Within r2SCAN, a Ga atom (bonded to 4 O; 3.33 Å from the defect) at interstitial H (charge -1; as H on metal; nearest metals Ga at 1.6 Å, Ga at 2.1 Å, Zn at 3.3 Å, In at 3.3 Å and Ga at 3.3 Å) in InGaZnO₄ in the amorphous state (remark: such values missed their lab check; a learned potential made the glass; usually not the lowest form at this charge) is found to have a quadrupole coupling C_Q of ⁷¹Ga of 11.0 MHz and a field-gradient asymmetry η of 0.30.